Task: estimate the DFT-PBEsol result for the Σ31 (651)[-111] symmetric tilt grain boundary in diamond-cubic Si (remark: from thin grains and few k-points, so it can be tenths of an eV off; may depend on the cell's size).
Answer: highest occupied level relative to the bulk valence band maximum -0.04 eV and lowest unoccupied state relative to the bulk CB minimum 0.20 eV

Q: What does RPBE on rescaled rev-vdW-DF2 geometries give for Al in place of one Mo atom 4.6 Å below the Si-terminated hexagonal MoSi2(10-11) surface (remark: the same calculation in rev-vdW-DF2 missed its lab check on pure metals)?
A: The E_f(Al_Mo) with respect to solid Al and Mo is 2.87 eV.

Task: estimate the r2SCAN-D4//ωB97X-D3(BJ) result for gaseous RhOI2⁻ (triplet, anion of: diiodooxorhodium) (remark: the singlet is spin-contaminated, so the true gap is probably about twice this).
Answer: E_el(S = 0) − E_el(S = 1) 0.26 eV

Q: What does DFT (r2SCAN) give for a Zn atom (neighbours O at 1.94, 1.98 and 2.05 Å; nearest metal Ga at 2.55 Å; 1.72 Å from the defect) at an O vacancy (charge +1; the missing O was bonded to 1 Ga and 2 Zn; nearest metals Ga at 1.6 Å, Zn at 1.7 Å, Zn at 2.6 Å, Ga at 3.0 Å and Zn at 3.7 Å) in amorphous In-Ga-Zn-O (In:Ga:Zn = 1:3:6) (remark: a learned potential made the glass; this form is never the stable one in HSE06)?
A: The s-orbital spin population in the atom's PAW sphere is 0.068 electrons, the l = 1 projected spin population in the atom's PAW augmentation sphere is 0.070 electrons and the local d spin magnetization in the PAW sphere is 0.010 electrons.